Computed values

Within PET-OMat-S (machine-learned potential), In2Cu3Ni3 (Pmm2, No. 25) is found to have an average volume per atom of 13.6 Å³ per atom.
Mo2N (I41/amd) was studied in DFT-PBEsol, where its lattice constant a equals 4.216 Å, its length of lattice vector c equals 7.957 Å, its density ρ equals 9.671 g cm⁻³, its average nearest-neighbor distance equals 2.075 Å, its shortest Mo–X distance (X in the first shell) equals 2.075 Å and its maximum first-shell bond length around molybdenum equals 2.110 Å. In the lab, it shows a = 4.204 Å (β, tetragonal) and a density of 9.3 g/cm³ (β, tetragonal).
Within GFN1-xTB (tight binding), MoW2NbSe8 (P3m1, No. 156) (biaxially strained by -2.4% in the (0001) plane) is found to have an average volume per atom of 18.0 Å³ per atom.
VNb3Ti2N6 (Cm, No. 8) was studied in DFT-PBEsol, where its calculated bandgap equals 0.00 eV.
CuPb2O2Cl2 (I4/mmm, No. 139) was studied in DFT (LDA), where its near-Fermi-level density of states (DOS, window half-width ≈ 0.2 eV) equals 0.158 states/eV per atom.
Within Stillinger-Weber (force field), Zn2Cd2Se3Te (Pmm2, No. 25) is found to have a bulk elastic modulus of 60 GPa.
FeRuBi2O6 (R3, No. 146) was studied in MACE-MPA-0 (machine-learned potential), where its frequency of the lowest Γ-point optical mode (negative values denote imaginary frequencies) equals 75.27 cm⁻¹.
Sn2Zn3Pt3 (P-6m2, No. 187) (+3% equibiaxial strain in (0001), other strain components zero) was studied in DFT-PBEsol, where its energy difference ΔE with respect to the unstrained lattice equals 21.15 meV atom⁻¹ and its average in-plane stress (σxx + σyy)/2 (tensile > 0) equals 6.232 GPa.